Computed values

DFT (r2SCAN) run on ZrIrSi in P-62m, 193Ir Mössbauer spectrum finished: quadrupole splitting (Ir) = -0.83 mm/s, field gradient Vzz (Ir) = -5.32 ×10²¹ V/m², field gradient's asymmetry (Ir) = 0.30
DFT (r2SCAN) run on Tl3PO4 in P6_3 finished: switching barrier upper bound = 40.6 meV/atom, polar well depth upper bound = 40.6 meV/atom, non-polar reference's energy above the crystal = 40.6 meV/atom
r2SCAN with HSE06 band edges run on Mg2SiO4 in Cmc2_1, antisite silicon on the magnesium sublattice (SiMg), lattice site 4a (0 0.36 0.17), growth environment most favourable for its incorporation (remark: further charges may be stable) finished: formation energy with Fermi level at valence band top (charge +2) = -6.30 eV, formation energy with Fermi level at valence band top (charge +1) = -0.41 eV, formation energy with Fermi level at valence band top (charge 0) = 4.51 eV
DFT (r2SCAN) run on amorphous Ga29Se71 finished: static dielectric constant = 11.696
GW (G₀W₀@r2SCAN) run on Mo2InCuO8 in C2/c finished: computed least direct gap = 0.80 eV, quasiparticle weight at valence top = 0.56, quasiparticle weight at conduction bottom = 0.67, computed band gap with spin-orbit coupling = 0.69 eV, computed least direct gap with spin-orbit coupling = 0.79 eV
DFT (r2SCAN) run on Ir2Ca3Si4 in C2/m, 193Ir Mössbauer spectrum finished: quadrupole splitting (Ir) = -2.13 mm/s, field gradient Vzz (Ir) = -12.9 ×10²¹ V/m², field gradient's asymmetry (Ir) = 0.67
HSE06 + SOC run on Al3Fe in P4_2/mnm finished: undoped conductivity over relaxation time (a, 300 K) = 6.6e-06 ×10¹⁸ per Ω m s, undoped conductivity over relaxation time (a, 600 K) = 0.011 ×10¹⁸ per Ω m s, undoped conductivity over relaxation time (a, 900 K) = 0.17 ×10¹⁸ per Ω m s, undoped conductivity over relaxation time (c, 300 K) = 1.4e-05 ×10¹⁸ per Ω m s, undoped conductivity over relaxation time (c, 600 K) = 0.019 ×10¹⁸ per Ω m s, undoped conductivity over relaxation time (c, 900 K) = 0.27 ×10¹⁸ per Ω m s
hybrid DFT (HSE06) run on rhombohedral Bi2Se3 in R-3m, Sn on Bi's site (remark: further charges may be stable) finished: transition level above valence band (+1/-1) = 0.61 eV, transition level below conduction band (+1/-1) = 0.25 eV
DFT (r2SCAN) run on a-C7Fe83P10 (remark: a learned potential made the glass) finished: Young's modulus = 127.594 GPa
DFT (r2SCAN) run on La6PN4 in Cmcm finished: volume = 21.2 Å³ per atom
GW (G₀W₀@HSE06) run on In3CuAs2Te2 in P-4m2 finished: computed least direct gap = 0.64 eV
DFT (r2SCAN) run on pyrochlore Ir2La2O7 finished: field gradient Vzz (Ir) = -12.1 ×10²¹ V/m², field gradient's asymmetry (Ir) = 0.11